Calculated properties

## single adatom of Ru on Cu(111) with one quarter of its top-layer sites taken by Ta
r²SCAN+rVV10 results
remark: the added element's arrangement is assumed
distance to the nearest Cu atom (at the easiest hop's saddle): 2.33 Å
height above the clean surface's outermost atom (at the easiest hop's saddle): 1.49 Å
Bader charge (at the easiest hop's saddle): -0.45 e
magnitude of its Hirshfeld spin moment (at the easiest hop's saddle): 1.13 μB